crystal  space group  case  functional  remark  result
(010) orthorhombic Pb₃S₂Se surface  Immm, No. 71  12.0 Å slab  HISS  -  calculated smallest valence-to-conduction band gap at the same k-point 2.029 eV
monoclinic MoNb₂HfC₄  C2/m, No. 12  -  PBEsol+DMFT  -  calculated bandgap 0.00 eV
rhombohedral Al₃RhHf₂  R3̄m, No. 166  Fe_{Rh} center, substituted fraction x = 1/4  WC  doubtful: it includes the strain energy of another functional's geometry  substitution energy 1.50 eV
(100) tetragonal CoRhSrSi₂ surface  I4̄m2, No. 119  8.0 Å slab  BLYP  doubtful: it includes the strain energy of another functional's geometry  surface energy σ 1.08 J m⁻²
Fe7Si  I4/mmm  -  PET-OMat-S (machine-learned potential)  without LO-TO splitting  ω_max(Γ) 338 cm⁻¹
Te  Pm-3m  (001) surface, 16.2 Å film  DFT (r2SCAN)  -  surface energy σ 0.20 J m⁻²
rhombohedral GaRuSr₂  R3m, No. 160  -  HSE03  -  calculated bandgap 0.00 eV
FeAg3F7  Cmmm  Br substituting for F (2-fold site), 3.57% Br  DFT (r2SCAN)  not the ground state  DOS near E_F (about ±0.4 eV) 0.341 states/eV per atom; DOS spin polarization near E_F 48.34 %; net spin magnetic moment per cell 16 μB; maximum local spin moment 4.123 μB
(110) tetragonal Fe₃Ti₂Zr surface  P4/mmm, No. 123  4.2 Å slab  DFT-PBEsol  -  vacuum work function 4.06 eV
triclinic Mo₃TiSe₇Te  P1, No. 1  neutral Mo_{Se} center (site 2 of 7), cell size N_atoms = 24  rVV10  -  DOS near E_F (about ±0.4 eV) 0.346 states/eV per atom
(110) tetragonal NiPdCoFe surface  P4mm, No. 99  7.2 Å slab  DFT-PBEsol  -  calculated bandgap 0.00 eV
Sc5Ru4In  P4/mmm  (110) surface, 9.1 Å film  DFT (r2SCAN)  -  vacuum work function 4.02 eV
(112̄0) trigonal Ga₂InN₂As surface  P3m1, No. 156  3.6 Å slab  hybrid DFT (HSE06)  doubtful: it includes the strain energy of another functional's geometry  surface energy σ 0.41 J m⁻²
Sr2MnPt3Si4  C222  -  DFT (r2SCAN)  -  DOS near E_F (about ±0.4 eV) 0.425 states/eV per atom; DOS spin polarization near E_F 1.66 %; maximum local spin moment 3.671 μB
trigonal SnLiRbCl₆  P312, No. 149  -  DFT-PBEsol  without LO-TO splitting  ω_max(Γ) 317 cm⁻¹
cubic Cu₃MnTe₄  P4̄3m, No. 215  -  DFT (r2SCAN)  -  magnetization M 0.35 Bohr magnetons per atom